Simulation summary

amorphous In-Ga oxide (In:Ga = 3:1), O atom (bonded to 2 In and 1 Ga at 1.81 to 2.13 Å), defect-free, quenched sample 1; LAK on r2SCAN geometries (remark: such values missed their lab check; a learned potential made the glass); quadrupole coupling C_Q of ¹⁷O: 4.68 MHz
Si(100)-(2×1) with H-Si-Si-H surface dimers (one H per dimer atom), reaction Si-H* + AsH3 → Si-AsH2* + H2, 1.18 nm² supercell, gas pressure 10 Pa; transition-state theory on rev-vdW-DF2//r2SCAN+rVV10 (remark: this method missed its lab check on sticking probabilities; with estimated vibrations); log10 of the net rate per site in s⁻¹, ignoring competing reactions (150 °C): -18.5; log10 of the net rate per site in s⁻¹, ignoring competing reactions (250 °C): -14.6; log10 of the net rate per site in s⁻¹, ignoring competing reactions (350 °C): -12.0; log10 of the net rate per site in s⁻¹, ignoring competing reactions (450 °C): -10.1
gas-phase DEA reaction AsHF2 + e⁻ → AsF2 + H⁻; B2GP-PLYP-D3(BJ)//ωB97X-D3(BJ) (remark: not checked against measurements); thermochemical threshold energy at 0 K: 2.25 eV
wurtzite AlN with In on 8.33% of the cation sites, (0001) film at -2% biaxial strain, one quasi-random Al44In4N48 cell, uniform polarization reversal through the layered hexagonal structure; HSE06 on r2SCAN+rVV10 geometries; computed band gap (at the transition state): 4.36 eV